{"formula": "LiScO2", "sg": "I41/amd", "xc": "r2SCAN", "density [g/cm3]": 3.44, "energy above the convex hull of competing phases [meV atom⁻¹]": -68, "energy of cohesion [eV atom⁻¹]": 6.06}